First-principles data

r2SCAN ΔSCF on r2SCAN+rVV10 geometries run on bare Ta(110), surface Ta atom (bonded to 10 Ta, and to 2 C and Mg of the adsorbate; 0.3 Å above the adsorbate-free surface's top heavy atom; one of 3 alike) beside reacted MgCp2 (split into C10H8Mg (on Ta) and 2 × H (on Ta)), coverage 0.81 per nm² (remark: its lab check passed, but had no case like this; other products may be lower) finished: Ta 4f7/2 binding energy (referenced to the Fermi level, calibrated to one measured line) = 22.21 eV, Ta 4f7/2 binding energy shift relative to the substrate peak = 0.65 eV, initial-state component of the Ta 4f7/2 binding energy shift with respect to the substrate line = 0.69 eV, final-state contribution to the Ta 4f7/2 core-level shift relative to the substrate peak = -0.04 eV